DFT-LDA run on zinc-blende CoN (remark: without LO-TO splitting) finished: highest zone-center phonon frequency = 667 cm⁻¹